Formula & Case & Method & Remark & Isotropic ²⁷Al HFCC [MHz] & b(²⁷Al) = (A_∥ − A_iso)/2 [MHz] \\
\hline
wurtzite aluminum nitride & Ga-vacancy pair (Ga_Al–V_Al), charge -2, spin 1/2, about Cs symmetry, nucleus: Al with 4 N at 1.80 to 1.93 Å, 3.8 Å from the atom with the most spin, mean of 2 alike & HSE06 & the isotropic part lacks core polarization & -1.51 & 0.32 \\
sapphire (aluminum oxide) & Al-site Re (Re_Al), charge -1, spin 1/2, about C1 symmetry, nucleus: Al with 6 O at 1.81 to 2.00 Å, 3.28 Å from the atom with the most spin & DD-PBE0 on HSE06 geometries & the isotropic part lacks core polarization & 9.33 & 0.78 \\